* trigonal InSiO₃ (P3̄1m, no. 162): DFT-r2SCAN Si–O nearest-neighbor distance 1.78 angstrom, In–O nearest-neighbor distance 2.10 angstrom
* chalcopyrite GaInAs₂, silicon dopant on a gallium site (Si_Ga): DD-RSH-CAM (remark: further charges may be stable) (0/+) donor level above the valence band 0.99 eV, (0/+) donor level below the conduction band 0.00 eV
* MgYb₂S₄ thiospinel(110), top layer a half layer of YbS₂, then YbMgS₂: DFT-r2SCAN surface energy γ 0.88 J/m2
* monoclinic TaLaBa₂O₆ (P2₁/c, no. 14), titanium dopant on a tantalum site (Ti_Ta), in the growth that favours it most: r2SCAN with HSE06 band edges (remark: further charges may be stable) charge-state -1 formation energy (EF at the VB maximum) 2.67 eV, charge-state -2 formation energy (EF at the VB maximum) 7.63 eV
* V₃Ba₅O₁₂F apatite, hydrogen interstitial (Hᵢ): r2SCAN with HSE06 band edges (-/+) transition level above the valence band 3.70 eV, (-/+) transition level below the conduction band 1.99 eV
* triclinic Ba₂B₁₀O₁₇ (P1̄, no. 2): DFT-r2SCAN energy above the convex hull 0.0 meV atom⁻¹, cohesive energy 6.71 eV atom⁻¹, calculated density 3.47 g/cc
* monoclinic SnHgAg₂Te₂Se₂(100) (C2, no. 5), top layer a half layer of Ag, then Te, from the bulk band edges: r2SCAN+rVV10 EA 4.85 eV
* tetragonal CuSmP₂ (I4/mmm, no. 139): DFT-r2SCAN heat of formation -0.98 eV atom⁻¹
* AlN, native nitrogen interstitial next to an yttrium dopant on an aluminum site (Nᵢ–Y_Al): PBE0 (2+/3+) triple donor level above the valence band 0.59 eV, (+/2+) double donor level above the valence band 1.02 eV, (0/+) donor level above the valence band 2.21 eV, (-/0) acceptor level above the valence band 2.99 eV, (3-/-) transition level above the valence band 5.21 eV
* orthorhombic ZrSr₂O₄ (Pbam, no. 55), zirconium-on-strontium antisite defect (Zr_Sr): r2SCAN with HSE06 band edges (remark: further charges may be stable) number of unpaired electrons per defect of charge +2 0.00, number of unpaired electrons per defect of charge +1 1, number of unpaired electrons per defect of charge 0 2
* orthorhombic K₂HgCl₄·H₂O(001) (Pbam, no. 55), top layer K₂Cl₂, then HgO, from the bulk band edges: DFT-r2SCAN ionisation energy 6.16 eV
* monoclinic CuBiO₂ (P2₁/m, no. 11), copper-on-bismuth antisite defect (Cu_Bi), in the growth that favours it most: r2SCAN+rVV10 with HSE06 band edges (remark: further charges may be stable) ΔHf (EF = E_VBM + Eg/2) 1.06 eV